DFT results

Crystal	Space group	System	Functional	Remark	Formation energy [eV]
La5Pd5Zn2	C2/m, No. 12	neutral La vacancy (10-fold site), 36-atom cell, from the pure elements	hybrid DFT (HSE06)	doubtful: it includes the strain energy of another functional's geometry	2.3
Sc2In3GaN6	P3m1	neutral Ga-on-Sc antisite (site 1 of 2), 36-atom cell, from the pure elements	DFT (r2SCAN)	-	4.3